[r2SCAN + T-matrix and Boltzmann transport] α-Al2O3 (space group R-3c), interstitial Si, charge +2, no free-carrier scattering, 1e20 defects/cm³, averaged over directions (remark: this method missed its lab check on dopants that give free carriers; the defect's scattering is probably a little low): lattice thermal conductivity at 200 K = 40.3 W/(m K), lattice thermal conductivity at 400 K = 19.5 W/(m K), lattice thermal conductivity at 600 K = 13.8 W/(m K)
[r2SCAN + T-matrix and Boltzmann transport] 3C-SiC (space group F-43m), Y on Si's site, charge +1, 2 unpaired electrons, no free-carrier scattering, 1e20 defects/cm³ (remark: this method missed its lab check on dopants that give free carriers; the defect's scattering is probably a little low; leaves out scattering by the defect's spin or reorientation; may not be converged in the phonon mesh): lattice thermal conductivity at 200 K = 210 W/(m K), lattice thermal conductivity at 400 K = 143 W/(m K), lattice thermal conductivity at 600 K = 108 W/(m K)